DFT results

1. Bi1 Ga1 In6 (space group #123), Pb_In center (next to 4 Ga and 8 In), substituted fraction x = 1/24: LDA (remark: doubtful: it includes the strain energy of another functional's geometry) substitutional energy 0.23 eV
2. Al3 Au8 (space group #167), Si_Al center (site 3 of 3), substituted fraction x = 1/12: SevenNet-l3i5 (machine-learned potential) substitutional energy 1.23 eV
3. SnGe (space group P-1), Sb substituting for Sn (site 2 of 3), 1 in 12: LDA (remark: doubtful: it includes the strain energy of another functional's geometry) substitutional energy 0.46 eV
4. Cu3 Ni6 Sb1 Sn2 (space group #164), Au_Ni center (next to 4 Cu, 1 Sb and 3 Sn), substituted fraction x = 1/24: SevenNet-l3i5 (machine-learned potential) substitutional energy 0.60 eV
5. Ag3 Al5 Cu2 (space group #8), Si_Al center (next to 1 Ag, 6 Al and 5 Cu), substituted fraction x = 1/15: r²SCAN substitutional energy 0.85 eV
6. Sn4 Ti6 Zr1 (space group #12), Al_Sn center (12-fold site), substituted fraction x = 1/12: r2SCAN+SOC (remark: doubtful: it includes the strain energy of another functional's geometry) substitutional energy 0.59 eV
7. RuB2 (space group Pmmn), Li substituting for Ru, 1 in 8: r2SCAN-L substitutional energy 1.90 eV
8. Ni4CuIn (space group F-43m), Zn substituting for Ni, 1 in 16: OFR2 (remark: not the ground state; doubtful: it includes the strain energy of another functional's geometry) substitutional energy -0.15 eV
9. MgZn2-type KAg2, rubidium dopant on a potassium site, 1 out of 12: r²SCAN substitutional energy 0.22 eV
10. Ge1 Si5 (space group #187), Ga_Si center (site 2 of 5), substituted fraction x = 1/40: GGA-PBEsol substitutional energy 0.30 eV
11. orthorhombic calcium stannate, Se_O center (next to 2 Ca and 2 Sn), substituted fraction x = 1/24: MACE-MPA-0 (machine-learned potential) substitutional energy 4.75 eV
12. kagome metal potassium vanadium antimonide, Bi_Sb center (6-fold site), substituted fraction x = 1/15: PET-MAD-S 1.6 (machine-learned potential) substitutional energy 0.61 eV
13. Ca2RuAg3O6 (space group C2/m), Hg substituting for Ag (3-fold site), 1 in 9: r²SCAN (remark: not the ground state) substitutional energy -0.07 eV
14. TaZn2 (space group P63/mmc), Hg substituting for Zn (6-fold site), 1 in 24: HSE06 substitutional energy 0.89 eV
15. Al3 Ta4 (space group #191), vanadium replacing Ta (8-fold site), substituted fraction x = 1/16: r²SCAN substitutional energy -0.02 eV
16. wurtzite gallium phosphide (space group #186), Cl_P center, substituted fraction x = 1/18: LDA (remark: doubtful: it includes the strain energy of another functional's geometry) substitutional energy 1.58 eV
17. Hf5 Si3 (space group #193), Sn_Si center, substituted fraction x = 1/18: r²SCAN substitutional energy 1.27 eV
18. HfIn2 (space group P4/mmm), Hg substituting for In, 1 in 16: rMS-RPBEl (remark: doubtful: it includes the strain energy of another functional's geometry) substitutional energy 0.16 eV
19. C1 Ga2 Nb3 (space group #213), W_Nb center, substituted fraction x = 1/12: PET-MAD-S 1.6 (machine-learned potential) substitutional energy 1.41 eV
20. C1 N1 (space group #58), Se_N center, substituted fraction x = 1/32: MACE-MPA-0 (machine-learned potential) substitutional energy 5.87 eV
21. alpha2-trititanium aluminide, Mg_Al center, substituted fraction x = 1/6: r2SCAN+rVV10 substitutional energy 1.97 eV
22. CrAuSe4 (space group P2/m), Mo substituting for Cr, 1 in 4: WC (remark: doubtful: it includes the strain energy of another functional's geometry) substitutional energy 0.99 eV
23. Ir2 La3 Pt1 Sn3 (space group #157), Bi_Sn center, substituted fraction x = 1/9: r2SCAN+SOC (remark: doubtful: it includes the strain energy of another functional's geometry) substitutional energy 0.50 eV
24. wurtzite-stannite Cu₂HgSiSe₄, Ge_Si center, substituted fraction x = 1/4: GAM substitutional energy 0.22 eV